Compound, Space group, Functional, Result
ScMnPt2, I4/mmm, r²SCAN, optical absorption per unit volume of a small spherical particle in water between 400 and 700 nm 17 μm²/μm³; optical absorption per unit volume of a small spherical particle in water between 700 and 1350 nm 5.2 μm²/μm³
Bi1 Cu1 S4 Zr1, "Imma, orthorhombic", r²SCAN, V_zz at the Bi nucleus 8.51 ×10²¹ V/m²; Bi quadrupolar asymmetry parameter η_Q 0.92; magnitude of the Bi quadrupole coupling constant 86.9 MHz; highest zero-field quadrupole resonance frequency of the Bi nuclei 13.4 MHz; V_zz at the Cu nucleus 1.19 ×10²¹ V/m²; Cu quadrupolar asymmetry parameter η_Q 0.50
Ag1 Ga6 Mg5, "Immm, orthorhombic", r²SCAN, CIE L* 89; a* -3; b* coordinate in CIELAB colour space -2; colour coordinate C* (CIELAB) 4
C2 Ga1 P1 Ta4, "P-6m2, hexagonal", r²SCAN, optical absorption per unit volume of a small spherical particle in water between 400 and 700 nm 12 μm²/μm³; optical absorption per unit volume of a small spherical particle in water between 700 and 1350 nm 5.9 μm²/μm³
Y6CP2Se3, C2/m, r²SCAN, average Bader volume of Y 15.3 Å^3; average Bader volume of C 22.9 Å^3; average Bader volume of P 29.9 Å^3; average Bader volume of Se 31.6 Å^3
Fe1 Ru3, "Pmmn, orthorhombic", r²SCAN, elastic stiffness constant C44 130 GPa; elastic stiffness constant C55 137 GPa; elastic stiffness constant C66 132 GPa
Ac2 H2 Se1 Te1, "P-3m1, trigonal", r2SCAN shifted to the HSE06 gap, direct absorption onset at α = 1 μm⁻¹ 2.96 eV; theoretical optical absorption onset relative to E_g 0.06 eV; direct absorption onset at α = 10 μm⁻¹ 3.63 eV; α_direct at λ = 589 nm 0.00 per μm; ideal solar conversion efficiency of a 0.5 micron thick PV cell without phonon-assisted absorption 4.8 %
Fe1 Ir4 Zn2 Zr1, "P4/mmm, tetragonal", r²SCAN, optical absorption per unit volume of a small spherical particle in water between 400 and 700 nm 8.7 μm²/μm³; optical absorption per unit volume of a small spherical particle in water between 700 and 1350 nm 2.9 μm²/μm³
Cr4 Se8 Zn1, "F-43m, cubic", r²SCAN, d(log moment)/d(log volume) 0.61; B 57.3 GPa
Br4 Fe1 Na1 Rb1, "P2₁, monoclinic", r2SCAN+U+rVV10, m_h* along a 5.6 m₀; hole eff. mass (b direction) 9.8 m₀
Ga1 Li3 O6 Rh2, "C2/m, monoclinic", r²SCAN, energy above the hull (EAH) 3 meV/atom; energy of cohesion 4.64 eV/atom; mass per unit volume 5.89 g cm⁻³
AcH(CN2), Cmcm, HSE06, theoretical smallest direct gap 4.62 eV; theoretical band gap in the presence of spin-orbit coupling 4.49 eV; theoretical minimum direct band gap with spin-orbit coupling 4.55 eV
RbNaScF5, C2/c, r2SCAN shifted to the HSE06 gap, long-wavelength index of refraction 1.40; ε_∞ 1.97; n(589 nm) 1.41; Δn (long-wavelength limit) 0.022; Δn(589 nm) 0.024; Abbe number 82
Ni9 Sc1 V2, "P4/mmm, tetragonal", r²SCAN, mean Bader charge on scandium atoms 1.50 e; mean Bader charge on vanadium atoms 1.15 e; mean Bader charge on nickel atoms -0.42 e
Na2 Ni1 Se2, "Cmc2₁, orthorhombic", r²SCAN, Ni 3d electron count per atom (filled states) 8.8; Ni 3d-band center vs. VBM (occupied states) -1.31 eV; Se 4p electron count per atom (filled states) 4.9; Se 4p-band center vs. VBM (occupied states) -2.91 eV
Mg1 O16 P4 Sn2 Sr2 Zn2, "P1, triclinic", r²SCAN, P–O nearest-neighbor distance 1.51 Å; Mg–O nearest-neighbor distance 1.96 Å; Zn–O nearest-neighbor distance 2.03 Å; Sn–O nearest-neighbor distance 2.11 Å; Sr–O nearest-neighbor distance 2.39 Å
Ti3NbS8, R-3m, r2SCAN+rVV10, formation energy -1.42 eV/atom
Cr2 La1 O8 Rb1, "P4/nnc, tetragonal", r²SCAN, Rb 4p electron count per atom (filled states) 6.0; Rb 4p-band center vs. VBM (occupied states) -8.59 eV; La 5d electron count per atom (filled states) 1.0; La 5d-band center vs. VBM (occupied states) -2.97 eV; La 4f electron count per atom (filled states) 0.2; La 4f-band center vs. VBM (occupied states) -1.86 eV
As1 Ir1 Sc1, "P-62m, hexagonal", r²SCAN, compression modulus 176 GPa
C₉H₁₅N₃O₆S, "P-1, triclinic", r2SCAN+rVV10, electron DOS effective mass 4.3 m₀; effective conduction band density of states (300 K) 2.2e+20 cm⁻³; energy offset of the second conduction band from the first 0.04 eV; hole effective mass 8.0 m₀; density of states effective mass of holes 9.6 m₀; effective density of states in the valence band at 300 K 7.5e+20 cm⁻³
Ba3 Pd4 Sb4, "C2/m, monoclinic", r2SCAN+rVV10, Sb 5p electron count per atom (filled states) 4.0; centroid of the occupied Sb 5p PDOS (E_F = 0) -2.72 eV
NbVMo, I4mm, r²SCAN, formation energy -0.06 eV/atom
Cd1 Mn2 O14 P4, "P-1, triclinic", r2SCAN+U, effective mass of electrons at an angle of 2° to [11−1] 0.88 m₀
Ca1 Np2 Rb3 S6, "C2/m, monoclinic", r2SCAN+rVV10, saturation magnetisation μ_0M_s 0.24 T